| formula | symmetry | system | method | remark | energy to exchange two nearby atoms [eV] |
|---|---|---|---|---|---|
| Ni₂Zn₃Si | Fd-3m | Si–Zn exchange defect, charge: 0 | r²SCAN | - | 1.09 |
| TiSn₃O₈ | Immm | Sn–Ti exchange defect, charge: 0 | r²SCAN | - | -0.20 |
| InSn₂Br₅ | I4/mcm | In–Sn exchange defect, charge: 0 | r²SCAN+rVV10 | - | 0.23 |
| Zr₅AgPb₃ | P6₃/mcm | Ag–Pb exchange defect, charge: 0 | r²SCAN | - | 0.73 |
| Ti₃SiN | Cmcm | Si–Ti exchange defect, charge: 0 | r²SCAN | - | 5.31 |
| BiInSe | Pnma | Bi–In exchange defect, charge: 0 | r²SCAN+rVV10 | - | 2.38 |
| Cu2HgSiS4 | Pmn21 | Cu and Hg on each other's sites, charge: 0 | r²SCAN | - | 0.39 |
| double perovskite tricalcium tungstate | - | Ca–W exchange defect, charge: 0 | r²SCAN | - | 4.35 |
| InSbSe2 | R-3m | In and Sb on each other's sites, charge: 0 | r²SCAN+rVV10 | - | 0.58 |
| Cu₅Sn₂S₇ | C2 | Cu–Sn exchange defect, charge: 0 | r²SCAN | - | 1.02 |
| Chevrel-phase Mo₃Te₄ | - | Mo–Te exchange defect, charge: 0 | r²SCAN | ends as another defect, in which an exchanged atom lies far from the site that it was given | 4.86 |
| alpha-lanthanum disulfide | P2₁/c | La–S exchange defect, charge: 0 | r²SCAN | ends as another defect, in which an exchanged atom lies far from the site that it was given | 6.81 |